Computed values

GGA-PBE predicts that Li₂CuS₂ in P4̄m2 (P4̄m2 ordered phase, 33% dissimilar pairs) has an energy relative to the P-4m2 order with 67% unlike pairs of 77.65 meV/atom.